Bi4Sb2SeTe8 (space group Cm) was studied in LDA, where its electron effective mass equals 0.11 m_0.
Within r2SCAN, Ru$_2$IrCo$_4$ (space group No. 160) is found to have a calculated E$_{gap}$ of 0.0 eV.
Within HSE06, a substitutional molybdenum impurity at the tellurium site (Mo$_\text{Te}$) (site 2 of 5) in Ga$_7$Te$_{10}$ (space group No. 155) (1 in 20) is found to have a calculated max. energy gap near E$_F$ of 1.366 eV, a calculated electronic gap between occupied and empty levels of 1.366 eV, a net magnetic moment of the simulation cell (spin only) of 4 Bohr magnetons and a largest local spin magnetic moment μ$_{spin}$ of 3.303 Bohr magnetons.
Within LDA, a substitutional nickel impurity at the silicon site (Ni$_\text{Si}$) in cubic perovskite strontium metasilicate (1 in 8) is found to have a calculated electronic gap between occupied and empty levels of 0.000 eV.
a (100)-oriented In$_4$AlP$_4$As surface (space group No. 119) (8.3 Å film) was studied in r2SCAN, where its electron affinity (EA) equals 3.9 eV.
HfZn$_3$AlGa$_2$ (space group No. 12) was studied in r²SCAN+SOC, where its electronic DOS in a window of about ±0.4 eV centered on the Fermi energy equals 0.273 states/eV per atom and its formation energy referenced to the R-3m phases of HfZn$_3$Ga$_3$ and HfZn$_3$Al$_3$ equals -4.605 meV atom⁻¹.
A neutral Rh-on-Nb antisite in NbRh2Pt (space group P4/mmm) (32-atom cell) was studied in LDA, where its electronic DOS in a window of about ±0.4 eV centered on the Fermi energy equals 0.844 states/eV per atom.
Within r²SCAN+D3(BJ), BaBiSbO$_4$ (space group No. 12) is found to have an atomic volume of 20 A^3/atom.
A substitutional chromium impurity at the silicon site (Cr$_\text{Si}$) (site 1 of 2) in Pt$_2$Si (diplatinum silicide) (space group No. 189) (16.7% Cr) was studied in HSE06, where its electronic DOS in a window of about ±0.4 eV centered on the Fermi energy equals 0.263 states/eV per atom and its spin polarisation of the electronic states near the Fermi level equals 14.87 %.
Within PBEsol+DMFT, a (100)-oriented TaFeSi surface (space group No. 62) (9.2 Å film) is found to have a calculated E$_{gap}$ of 0.0 eV.
Within PBEsol, the (111) surface of Rh6Al2B (space group Fm-3m) (4.5 Å film) is found to have a surface formation energy of 2.3 J/m^2.
Within PBEsol, a neutral vacancy on the ruthenium sublattice (V$_\text{Ru}$) in RuCo$_2$Ni (space group No. 123) (32-atom cell) is found to have an electronic DOS in a window of about ±0.4 eV centered on the Fermi energy of 1.482 states/eV per atom, a spin polarisation of the electronic states near the Fermi level of -6.57 %, a net magnetic moment of the simulation cell (spin only) of 26.96 Bohr magnetons and a largest local spin magnetic moment μ$_{spin}$ of 1.386 Bohr magnetons.
a (010)-oriented Na$_3$BrI$_2$ surface (space group No. 71) (9.4 Å film) was studied in HSE06, where its mean nearest-neighbour distance equals 3.086 angstrom, its film thickness (nucleus to nucleus) equals 6.534 angstrom and its minimum distance between any two atoms equals 2.992 angstrom.
A neutral vacancy on the magnesium sublattice (V$_\text{Mg}$) (12-fold site) in CaMg$_6$Zn$_6$ (space group No. 191) (39-atom cell, from the pure elements) was studied in r2SCAN, where its E$_{form}$ equals 0.6 eV.
Within LDA, a (11-20)-oriented Ba$_2$Pd$_6$SiAs surface (space group No. 166) (10.0 Å film) is found to have an electronic DOS in a window of about ±0.2 eV centered on the Fermi energy of 0.295 states/eV per atom.
SrMg$_2$As$_2$ (space group No. 164) was studied in r2SCAN, where its formation energy per atom equals -1.2 eV atom⁻¹.
A substitutional ruthenium impurity at the iron site (Ru$_\text{Fe}$) in FeIr$_2$Pt (space group No. 119) (1 in 8) was studied in PET-OMat-S (machine-learned potential), where its substitution energy equals 0.4 eV.
Within PBEsol, VCr2Co5 (space group I4/mmm) is found to have a formation energy per atom of 0.0 eV atom⁻¹.
Within r2SCAN, a substitutional yttrium impurity at the barium site (Y$_\text{Ba}$) (22-fold site) in Ba$_3$In$_2$O$_6$ (space group No. 139) (1 in 9) is found to have an a-axis length of 4.242 angstrom, a unit-cell edge length c of 21.14 angstrom, a ⟨d$_{NN}$⟩ at the dopant site of 2.173 angstrom and a volume change per atom of -0.520 %.
Ba$_3$Si$_2$GeO$_9$ (space group No. 166) was studied in r2SCAN, where its B$_0$ equals 141 GPa.
A neutral vacancy on the tin sublattice (V$_\text{Sn}$) (5-fold site) in Au$_2$CuSn$_4$ (space group No. 12) (28-atom cell, from the pure elements) was studied in PET-OMat-S (machine-learned potential), where its E$_{form}$ equals 1.0 eV.
The (001) surface of Hf2CrN3 (space group Immm) (9.2 Å film) was studied in HSE12s, where its work function φ equals 3.7 eV.
Br substituting for S (next to 1 Pb, 3 Rb and 2 Th) in Rb2ThPbS4 (space group P2/m) (12.5% Br) was studied in r2SCAN, where its a-axis length equals 7.551 angstrom, its unit-cell edge length b equals 4.249 angstrom, its unit-cell edge length c equals 8.057 angstrom, its average distance from the impurity site to the 6 nearest atoms equals 3.271 angstrom and its volume change per atom equals 1.718 %.
Within HSE12s, Ca$_2$PtAl$_3$ (space group No. 166) is found to have a B$_0$ of 79 GPa.